DFT results

- single Ag atom adsorbed on the Ta(110) surface at a biaxial tensile strain of 3%: transition-state theory on r2SCAN+rVV10 (remark: not checked against measurements; the program warned about an electronic state) single-path hopping rate in the most favourable direction at 25 °C 8.3e+06 s⁻¹, single-path hopping rate in the most favourable direction at 100 °C 8.6e+07 s⁻¹, single-path hopping rate in the most favourable direction at 250 °C 1.2e+09 s⁻¹, single-path hopping rate in the most favourable direction at 400 °C 5.4e+09 s⁻¹